Computed values

Within r²SCAN, MgNi3N (space group Pm-3m) is found to have a net magnetic moment μ of 0.00 μB/atom.